Simulation summary

Crystal, Space group, System, Functional, Remark, Result
trigonal In₂Cu₃, No. 164, -, r2SCAN, -, electronic density of states near the Fermi level (within about 0.4 eV) 0.223 states/eV per atom
rhombohedral CrTi₃Cu₂S₈, No. 166, "neutral chromium on the titanium site, 28 atoms per supercell", r²SCAN+rVV10, not the ground state, electronic density of states near the Fermi level (within about 0.4 eV) 0.282 states/eV per atom; maximum site-projected spin moment 2.836 μB
tetragonal Pt₉Y₂Sb, No. 123, "zirconium replacing yttrium, 1 of 4 replaced", TM, -, electronic density of states near the Fermi level (within about 0.4 eV) 0.448 states/eV per atom
tetragonal CdO, No. 140, "nitrogen replacing oxygen, 1 of 16 replaced", PBEsol, -, electronic density of states near the Fermi level (within about 0.4 eV) 0.256 states/eV per atom
tetragonal In₂Ni₆C, No. 123, -, vdW-DF-cx, -, electronic density of states near the Fermi level (within about 0.4 eV) 0.645 states/eV per atom
L12 TiIr3, Pm-3m, "Pd substituting for Ir, 1 in 24", r²SCAN+rVV10, -, electronic density of states near the Fermi level (within about 0.4 eV) 0.687 states/eV per atom
trigonal HgLiCsF₆, No. 149, "neutral fluorine self-interstitial, 27 atoms per supercell", optB88-vdW, "doubtful: the cells may differ in a second way, such as a distortion that only some of them made, so their differences needn't come from the stated change", electronic density of states near the Fermi level (within about 0.4 eV) 0.407 states/eV per atom
orthorhombic CuRh₃Ca₂Sb₄, No. 21, "cadmium replacing calcium, 1 of 6 replaced", r²SCAN+SOC, -, electronic density of states near the Fermi level (within about 0.4 eV) 0.507 states/eV per atom
NiIn2Te4, I-4, "neutral Ni-on-In antisite (site 1 of 2), 35-atom cell", AM05, -, electronic density of states near the Fermi level (within about 0.4 eV) 0.754 states/eV per atom
cubic BiPdS, No. 198, "iodine replacing sulfur, 1 of 8 replaced", HSE12, -, electronic density of states near the Fermi level (within about 0.4 eV) 0.217 states/eV per atom
monoclinic Ni₃TiSi₄, No. 6, "neutral titanium vacancy, 32 atoms per supercell", mBEEF, -, electronic density of states near the Fermi level (within about 0.4 eV) 0.477 states/eV per atom
Mn7As2P2, Amm2, -, r2SCAN, -, electronic density of states near the Fermi level (within about 0.4 eV) 0.509 states/eV per atom; spin polarization near the Fermi level -14.64 %; maximum site-projected spin moment 4.019 μB; enthalpy of mixing ΔH_mix from the P6̄m2 end members Mn₇P₄ and Mn₇As₄ 41.96 meV/atom
Ti6N2O, P-31m, -, optB86b-vdW, -, electronic density of states near the Fermi level (within about 0.4 eV) 0.750 states/eV per atom
tetragonal Cu₂AuMg, No. 139, "palladium replacing gold, Pd doping level: 11.1%", PBEsol, -, electronic density of states near the Fermi level (within about 0.4 eV) 0.297 states/eV per atom
Sr2Au2Al, C2/m, "neutral Al vacancy, 30-atom cell", r2SCAN, -, electronic density of states near the Fermi level (within about 0.4 eV) 0.593 states/eV per atom
trigonal SnHfS₂Te₂, No. 156, "neutral sulfur vacancy (site 1 of 4), 36 atoms per supercell", MS-B86bl, -, electronic density of states near the Fermi level (within about 0.4 eV) 0.410 states/eV per atom